Formula, Space group, Case, Functional, Remark, Result
wurtzite ZnO, P63mc, "Zn-site Au (Au_Zn), net spin 0 μB at charge +1 and 1 μB at charge 0", DD-r2SCAN + one-dimensional multiphonon theory with HSE06 coupling, "a lower electronic state was found; one vibration describes it poorly; other routes probably dominate; such values missed their lab check badly, and real capture can be far faster", "direct non-radiative multiphonon capture cross-section for electrons at 300 K, defect initially in charge state +1 2.3e-14 cm²"
hexagonal GaN, -, "F–H complex (F_i–H_i), net spin 1 μB at charge +1 and 0 μB at charge 0, in a metastable form at charge 0", HISS + one-dimensional multiphonon theory with HSE06 coupling, "the same atoms are lower as another defect; the carrier changes its orbital on the way; other routes probably dominate; such values missed their lab check badly, and real capture can be far faster", "direct non-radiative multiphonon capture cross-section for electrons at 300 K, defect initially in charge state +1 7.2e-21 cm²"
MgO, Fm-3m, "Pt on Mg's site, net spin 1 μB at charge +1 and 2 μB at charge 0", HSE06 + one-dimensional multiphonon theory, "a lower electronic state was found; the carrier changes its orbital on the way; other routes probably dominate; such values missed their lab check badly, and real capture can be far faster", "direct non-radiative multiphonon capture cross-section for electrons at 300 K, defect initially in charge state +1 4.7e-20 cm²; direct non-radiative multiphonon capture cross-section for electrons at 150 K, defect initially in charge state +1 5.5e-20 cm²; direct non-radiative multiphonon capture cross-section for electrons at 450 K, defect initially in charge state +1 6.8e-20 cm²; C_n (300 K, direct multiphonon capture, defect charge q = +1 before capture) 9.2e-13 cm³/s; E_a of the electron capture cross section around 300 K, defect initially in charge state +1 0.01 eV"
Si-I, -, "Al–C complex (Al_Si–C_i), net spin 1 μB at charge 0 and 0 μB at charge -1, in a metastable form at charge 0", r2SCAN + one-dimensional multiphonon theory with HSE06 coupling, "other routes probably dominate; such values missed their lab check badly, and real capture can be far faster", "direct non-radiative multiphonon capture cross-section for electrons at 300 K, defect initially in charge state 0 8.2e-17 cm²"